Calculated properties

Task: estimate the GGA-PBEsol result for Mn incorporated on the Co sublattice in CoNiB (Ima2) (25% Mn-doped).
Answer: density of states within about 0.4 eV of the Fermi level 0.902 states/eV per atom, spin polarisation near the Fermi level -18.64 %, net spin moment of the cell 4.275 μB and largest spin moment on one atom 2.250 μB

Q: What does MACE-MPA-0 (machine-learned potential) give for a neutral S vacancy (next to 4 Cd) in MgCd5S3Te3 (Pm) (24-atom cell, from the pure elements)?
A: The defect formation energy is 2.70 eV.

Task: estimate the GGA-PBEsol result for an Al2GaNP2(11-20) slab (P3m1) (5.5 Å thick layer).
Answer: electron affinity 4.75 eV

Task: estimate the GGA-PBEsol result for SnSi3O8 (Immm).
Answer: calculated widest gap near the Fermi level 3.245 eV and calculated gap between filled and empty levels 3.245 eV

Q: What does SevenNet-0 (machine-learned potential) give for Ti2Nb3CN4 (Immm)?
A: The energy of formation is -1.17 eV per atom.

Q: What does HSE give for In2GaAl2N5 (R3m)?
A: The calculated widest gap near the Fermi level is 1.874 eV and the calculated gap between filled and empty levels is 1.874 eV.

Q: What does GGA-PBEsol give for a (0001) film of Cu2Al3 (around 10 angstroms thick, outermost aluminum swapped out for tin) (remark: doubtful)?
A: The density of states within about 0.2 eV of the Fermi level is 0.214 states/eV per atom.

Task: estimate the SevenNet-l3i5 (machine-learned potential) result for a neutral vacant O site (next to 1 Mg and 3 Zn) in Mg3CdZn2O6 (P3m1) (36-atom cell, μi = μi(pure element)).
Answer: defect formation energy 4.68 eV

Task: estimate the MACE-MPA-0+D3(BJ) (machine-learned potential) result for In incorporated on the Ti sublattice (site 2 of 2) in KLaTi2O6 (Cm) (substituted fraction x = 1/6) (remark: doubtful).
Answer: substitution energy 6.09 eV

Q: What does WC give for RbZrFeAs2 (I-4m2)?
A: The net moment is 0.60 μB per atom.

Q: What does GGA-PBEsol give for a neutral Cu vacancy in YCu2 (Imma) (24-atom cell)?
A: The density of states within about 0.4 eV of the Fermi level is 0.641 states/eV per atom.

Task: estimate the GGA-PBE result for Rh3Ni2 (C2/m).
Answer: shortest distance between two atoms 2.578 Å

Q: What does GGA-PBEsol give for WMo (Cmmm)?
A: The volume is 15.5 Å³ per atom.

Q: What does LDA give for Li2NbBiO6 (R3)?
A: The lattice constant a is 5.294 Å and the lattice constant c is 13.96 Å.

Q: What does WC give for an aluminium nitride(110) slab (F-43m) (7.7 Å thick layer) (remark: doubtful: it includes the strain energy of another functional's geometry)?
A: The surface energy is 2.48 J/m².

Q: What does GGA-PBEsol give for a Ca3S2Se(11-20) slab (P-6m2) (6.0 Å thick layer)?
A: The calculated band gap is 1.85 eV.

Q: What does PBE+D3(BJ) give for a sheet of InGaTe2 (P6_3mc) (2-layer slab)?
A: The mean electron mass is 0.28 electron masses.

Q: What does rev-vdW-DF2 give for a sheet of TiPtSe2Te2 (Pm) (2-layer slab) (remark: doubtful)?
A: The work function is 5.21 eV.

Q: What does GGA-PBEsol give for Hg incorporated on the Al sublattice (site 1 of 4) in Nb3Al5 (Pmmm) (substituted fraction x = 1/20)?
A: The density of states within about 0.4 eV of the Fermi level is 0.511 states/eV per atom.

Task: estimate the SevenNet-l3i5 (machine-learned potential) result for a neutral N vacancy in ZrHfCN (P4/mmm) (32-atom cell, from the pure elements).
Answer: defect formation energy 3.45 eV

Q: What does r2SCAN+rVV10 give for a Pt2GeSi(010) slab (P2_1/m) (7.3 Å thick layer)?
A: The surface energy is 1.66 J/m².

Task: estimate the PBE+D3(BJ) result for a sheet of Hf3ZrS8 (P2/m) (2-layer slab).
Answer: mean distance to the nearest neighbour 2.544 Å, height between the outermost atoms 8.700 Å and mean spacing of the layers 5.779 Å

Task: estimate the GGA-PBE result for a Ge2Si5C(100) slab (I-4) (13.2 Å thick layer).
Answer: electron affinity 4.42 eV

Q: What does PBE+D3 give for a zinc-blende aluminium arsenide(110) slab (10.0 Å thick layer)?
A: The ionization potential is 5.23 eV.
In the lab, AlAs (F-43m) shows an ionisation energy of 6 eV.